Simulation summary

LaNiPtSb2 (P4/nmm) / DFT-r2SCAN / unscreened free-electron (Drude) plasma energy 3.94 eV / lowest of the three principal unscreened plasma energies 3.31 eV / lowest plasmon energy ħω_pl 14.61 eV / LSPR quality factor −ε′/ε″ (λ = 633 nm) 0.08 / solar-weighted absorptance of an optically thick sample 45 % / luminous transmittance of a 10 nm thick film 30 %
Sr(SH)Br (P63mc) / r²SCAN+rVV10 / mean atomic volume 25.9 A^3/atom
Co2TaZr (No. 38) / DFT-r2SCAN / interband ε_2 at 0.5 eV 46 / interband ε_2 at 0.75 eV 46 / interband ε_2 at 1 eV 40 / interband ε_2 at 1.25 eV 35 / interband ε_2 at 1.5 eV 31 / interband ε_2 at 2 eV 26
Au3Cu2 (No. 71) / DFT-r2SCAN / mean atomic volume 15.2 A^3/atom
Pr2BiN (P4/nmm) / r²SCAN+rVV10 / absorption cross section per unit volume of a small sphere in water from 400 to 700 nm 10 μm²/μm³ / absorption cross section per unit volume of a small sphere in water from 700 to 1350 nm 4.2 μm²/μm³
As4Cu2GeSi (No. 82) / DFT-r2SCAN / average QTAIM atomic volume of Cu 15.4 Å³ / average QTAIM atomic volume of Ge 19.4 Å³ / average QTAIM atomic volume of Si 14.6 Å³ / average QTAIM atomic volume of As 25.4 Å³
Al4SrZn3 (No. 123) / DFT-r2SCAN / Bader partial charge averaged over Sr sites 1.34 e / Bader partial charge averaged over Zn sites -1.50 e / Bader partial charge averaged over Al sites 0.79 e
Mn2VGa (P4/mmm) / DFT-r2SCAN / interband ε_2 at 0.5 eV 28 / interband ε_2 at 0.75 eV 28 / interband ε_2 at 1 eV 25 / interband ε_2 at 1.25 eV 21 / interband ε_2 at 1.5 eV 22 / interband ε_2 at 2 eV 20
Ga4MgMnSe8 (No. 5) / r²SCAN+rVV10 / Mn quadrupolar coupling constant C_Q (absolute value) 11.0 MHz / highest NQR transition frequency for Mn 3.29 MHz
C9H18O5 (No. 4) / DFT-HSE06 / calculated E_gap 6.81 eV
MoP3O9 (Cc) / r²SCAN+U / bandgap pressure coefficient α_P 31.7 meV/GPa / calculated band gap volume deformation potential -1.57 eV / logarithmic volume derivative of the magnetic moment -0.01 / B 49.5 GPa
GeRuSc2 (No. 123) / DFT-r2SCAN / CIELAB lightness L* 76 / CIELAB a* 3 / color parameter b* 1 / C* 4
AtCl4K5 (No. 166) / r²SCAN+rVV10 / electron occupation of the 3p subshell per potassium atom 6.0 / barycentre of the filled part of the K 3p band referenced to the valence band edge E_v -13.13 eV / electron occupation of the 6p subshell per astatine atom 5.7 / barycentre of the filled part of the At 6p band referenced to the valence band edge E_v -1.04 eV / electron occupation of the 3p subshell per chlorine atom 5.8 / barycentre of the filled part of the Cl 3p band referenced to the valence band edge E_v -2.71 eV
S3TiY (No. 62) / DFT-r2SCAN / electron occupation of the 4d subshell per yttrium atom 1.8 / electron occupation of the 3d subshell per titanium atom 2.7 / centroid of the occupied Ti 3d PDOS (E_F = 0) -3.03 eV / electron occupation of the 3p subshell per sulfur atom 4.7 / centroid of the occupied S 3p PDOS (E_F = 0) -3.85 eV
Er2HoTe6Tl3 (No. 12) / DFT-HSE06 (remark: 4f levels left out) / calculated min. direct gap 1.53 eV / calculated band-gap energy (incl. SOC) 0.83 eV / calculated lowest direct energy gap with spin–orbit effects 1.27 eV
CoO2S2Sr2Zn (No. 156) / DFT-r2SCAN / electron occupation of the 3d subshell per zinc atom 10 / barycentre of the filled part of the Zn 3d band referenced to the valence band edge E_v -6.47 eV / electron occupation of the 3d subshell per cobalt atom 7.4 / barycentre of the filled part of the Co 3d band referenced to the valence band edge E_v -2.29 eV / electron occupation of the 2p subshell per oxygen atom 5.3 / barycentre of the filled part of the O 2p band referenced to the valence band edge E_v -2.57 eV
Nb5O9Sr2 (No. 123) / DFT-r2SCAN / interband ε_2 at 0.5 eV 1.6 / interband ε_2 at 0.75 eV 8.3 / interband ε_2 at 1 eV 13 / interband ε_2 at 1.25 eV 12 / interband ε_2 at 1.5 eV 12 / interband ε_2 at 2 eV 7.5
O12ScSr4V3 (No. 139) / r²SCAN+U shifted to the HSE06 gap / calculated onset–gap separation (E_onset − E_gap) 0.62 eV / photon energy hν at the 10 per micron onset of direct absorption 2.21 eV / direct absorption coefficient at 589 nm 0.15 per μm / ideal PCE at 0.5 μm absorber thickness (direct transitions only) 13.9 %
ordered Ba0.5Ca0.5I2 (No. 10) / r²SCAN+rVV10 / E_above_hull 70 meV per atom / atomization energy per atom 3.61 eV/atom / volumetric mass density 4.16 g cm⁻³ / SOC-corrected formation energy -1.885 eV/atom
Rb2ThPaTe4 (P2/m) / r²SCAN+rVV10 / formation energy per atom -1.26 eV/atom
Ir6Sc5Ta (No. 71) / DFT-r2SCAN / calculated E_gap 0.00 eV
Zn3GaAlSe6 (R3) / DFT-r2SCAN / elastic tensor component C11 78.0 GPa / elastic tensor component C12 30.4 GPa / elastic tensor component C13 23.2 GPa / elastic tensor component C33 108 GPa / elastic tensor component C44 23.5 GPa / elastic tensor component C14 0.0 GPa
HoMo2O9Sb (No. 15) / DFT-r2SCAN / average QTAIM atomic volume of Ho 12.7 Å³ / average QTAIM atomic volume of Mo 10.9 Å³ / average QTAIM atomic volume of Sb 22.3 Å³ / average QTAIM atomic volume of O 15.9 Å³
SrCaMgAs2 (Cmc21) / r²SCAN+rVV10 / bandgap pressure coefficient α_P -95.8 meV/GPa / calculated band gap volume deformation potential 4.08 eV / calculated direct-gap volume deformation potential a_V 3.25 eV / B 42.6 GPa
Br6HfNi (No. 163) / r²SCAN+U+rVV10 / E_above_hull 0.0 meV per atom / volumetric mass density 5.24 g cm⁻³ / SOC-corrected formation energy -1.227 eV/atom
BiCo2GaS6 (No. 11) / DFT-r2SCAN / Ga quadrupolar coupling constant C_Q (absolute value) 23.0 MHz / highest NQR transition frequency for Ga 12.3 MHz
Al3CoSn2Zr3 (No. 189) / DFT-r2SCAN / saturation magnetization 0.11 T / spin polarization at E_F -15 %
K2NaMnF6 (I4/mmm) / DFT-HSE06 / highest Mn on-site moment magnitude within atom-centered spheres 3.29 μ_B
C14H12O3 (P-1) / DFT-HSE06 / calculated E_gap 3.90 eV
GePd3Sr4 (No. 25) / DFT-r2SCAN / unscreened free-electron (Drude) plasma energy 2.72 eV / lowest of the three principal unscreened plasma energies 1.46 eV / lowest plasmon energy ħω_pl 6.86 eV / solar-weighted absorptance of an optically thick sample 51 % / luminous transmittance of a 10 nm thick film 38 % / width of the energy range where the principal components of Re ε differ in sign 0.00 eV
Fe2GaRh (No. 216) / DFT-r2SCAN / interband ε_2 at 0.5 eV 50 / interband ε_2 at 0.75 eV 24 / interband ε_2 at 1 eV 11 / interband ε_2 at 1.25 eV 11 / interband ε_2 at 1.5 eV 31 / interband ε_2 at 2 eV 22
BaGa4In2 (No. 71) / DFT-r2SCAN / In quadrupolar coupling constant C_Q (absolute value) 297 MHz / highest NQR transition frequency for In 49.2 MHz